| formula | case | functional | remark | ZPE-uncorrected reaction energy (electronic energies only) [eV] | thermodynamic driving force as ΔG of reaction at 200 °C, each gas at 1 bar [eV] | thermodynamic driving force as ΔG of reaction at 300 °C, each gas at 1 bar [eV] | thermodynamic driving force as ΔG of reaction at 400 °C, each gas at 1 bar [eV] |
|---|---|---|---|---|---|---|---|
| the reaction MoCp(CO)2(NO)(g) + 3 H2O(g) → Mo(s) + HCN(g) + 6 CO(g) + 5 H2(g) | - | r2SCAN+rVV10//rev-vdW-DF2 | this method missed its lab check, putting depositions too far uphill | 8.57 | 1.95 | 0.84 | -0.28 |
| reaction Ru(dmbd)(CO)3(g) + 10 N2O(g) → Ru(s) + 4 CO2(g) + 5 CO(g) + 5 H2(g) + 10 N2(g) | dmbd: 2,3-dimethylbutadiene | r2SCAN+rVV10//rev-vdW-DF2 | this method missed its lab check, putting depositions too far uphill | -16.97 | -27.31 | -29.12 | -30.96 |